According to r2SCAN+rVV10, tetragonal ordered Mg₀.₅Cd₀.₅SiAs₂ (No. 82) has an E_f of -0.30 eV/atom.